Q: What does DFT-LDA give for Sc₃Au₂Ga [P4/mmm]?
A: The density of states within about 0.2 eV of the Fermi level is 0.668 states/eV per atom.

Q: What does WC give for MgLa₂MoO₆ [R-3]?
A: The density of states within about 0.2 eV of the Fermi level is 0.450 states/eV per atom, the spin polarisation near the Fermi level is 100 % and the largest spin moment on one atom is 1.190 μB.

Task: estimate the BLYP result for BaBi₂ [Cmcm].
Answer: density of states within about 0.2 eV of the Fermi level 0.368 states/eV per atom and energy relative to the P21/m structure 27.62 meV/atom

Q: What does GAM give for BaYPb [I4/mmm]?
A: The density of states within about 0.2 eV of the Fermi level is 0.591 states/eV per atom.

Q: What does WC give for TiTa₂Mo [Fm-3m]?
A: The density of states within about 0.2 eV of the Fermi level is 1.502 states/eV per atom and the mean Fermi velocity is 4.424 10⁵ m/s.

Task: estimate the r2SCAN+rVV10 result for Pt₄CoAl₅ [P4/mmm].
Answer: density of states within about 0.2 eV of the Fermi level 0.307 states/eV per atom, spin polarisation near the Fermi level 5.19 % and largest spin moment on one atom 1.086 μB

Task: estimate the DFT-LDA result for TaV₂MoO₆ [R3] ((0001)-plane biaxial strain: -1.6%).
Answer: density of states within about 0.2 eV of the Fermi level 0.446 states/eV per atom, spin polarisation near the Fermi level 67.72 % and largest spin moment on one atom 1.395 μB

Q: What does GGA-PBEsol give for NiGe₂ [Fm-3m]?
A: The density of states within about 0.2 eV of the Fermi level is 0.365 states/eV per atom, the mean Fermi velocity is 7.940 10⁵ m/s, the shear modulus (Hill average) is 35.55 GPa, the Young's modulus (Hill average) is 97.49 GPa, the elastic constant C11 is 170.9 GPa and the elastic constant C12 is 103.6 GPa.

Task: estimate the v2-sregTM result for Cu₃Sn [P6₃/mmc] (+4.5% shear, axes [0001] and [11-20]).
Answer: density of states within about 0.2 eV of the Fermi level 0.287 states/eV per atom

Task: estimate the DFT-LDA result for Co₄Ru₅ [I4/mmm].
Answer: density of states within about 0.2 eV of the Fermi level 1.233 states/eV per atom

Q: What does r2SCAN+SOC give for Hf₂ReMn₃ [R-3m] (remark: doubtful)?
A: The density of states within about 0.2 eV of the Fermi level is 0.540 states/eV per atom, the largest spin moment on one atom is 2.162 μB and the largest orbital moment on one atom, in size is 0.080 μB.

Q: What does r²SCAN give for NpCuPO [P4/nmm]?
A: The density of states within about 0.2 eV of the Fermi level is 0.901 states/eV per atom, the spin polarisation near the Fermi level is 88.37 % and the largest spin moment on one atom is 2.857 μB.

Q: What does WC give for SrMgCu₄Sn₂ [R-3m]?
A: The density of states within about 0.2 eV of the Fermi level is 0.301 states/eV per atom.

Q: What does optPBE-vdW give for S [I4/mmm]?
A: The density of states within about 0.2 eV of the Fermi level is 0.359 states/eV per atom and the mean Fermi velocity is 8.116 10⁵ m/s.

Q: What does r²SCAN give for Nb6MoPd [Cmmm] (at 3 GPa)?
A: The density of states within about 0.2 eV of the Fermi level is 0.728 states/eV per atom.

Q: What does AM05 give for Ta3VC4 [Pm-3m] (+0.8% uniaxial strain along [001])?
A: The density of states within about 0.2 eV of the Fermi level is 0.443 states/eV per atom.